LDA run on BiZnPd5 (space group P4/mmm), (001) in-plane biaxial strain of +3% (remark: doubtful) finished: density of states within about 0.2 eV of the Fermi level = 0.575 states/eV per atom
r2SCAN run on Ni5MgBaP2 (space group P4/mmm), uniaxial strain ∥ [110]: -0.5% finished: lattice constant a = 3.958 Å, lattice constant c = 8.890 Å, density = 6.164 g/cm³, mean distance to the nearest neighbour = 2.378 Å, shortest distance from Ba to its first shell of neighbours = 3.412 Å, longest distance from Ba to its first shell of neighbours = 3.460 Å
r2SCAN run on Al2Ga2PSb3 (space group C2) finished: longitudinal speed of sound in a polycrystal = 4.944 km/s, transverse speed of sound in a polycrystal = 2.867 km/s, elastic Debye temperature = 316.9 K
r2SCAN run on SnAlPt2Ca (space group P4/nmm) finished: volume = 20.3 Å³/atom
SevenNet-l3i5 (machine-learned potential) run on CrCoY2O6 (space group R-3) finished: volume = 11.4 Å³/atom
r2SCAN run on FeScSb (space group P63mc), FM finished: density of states within about 0.4 eV of the Fermi level = 0.506 states/eV per atom, spin polarisation near the Fermi level = -72.51 %, largest spin moment on one atom = 2.261 μB
HSE06@PBE run on In6GaAlN8 (space group P3m1), -1.2% biaxial strain in the (0001) plane finished: computed band gap = 1.29 eV
r²SCAN+SOC run on Sn3ZnSe4 (space group R-3m) (remark: doubtful: it includes the strain energy of another functional's geometry) finished: formation energy = -0.40 eV/atom
r2SCAN run on Ag2Te3 (space group Immm) finished: computed band gap = 0.00 eV
HSE06 run on Ba2SiTeSe3 (space group P21/m) finished: mean distance from the Te site to its first shell of neighbours = 2.514 Å
r²SCAN+D3(BJ) run on TaZrSTe3 (space group P3m1), (0001) in-plane biaxial strain of +3% finished: volume = 27.7 Å³/atom
HLE17 run on MgMn2O8 (space group P-3m1) finished: mean electron effective mass = 3.79 m_e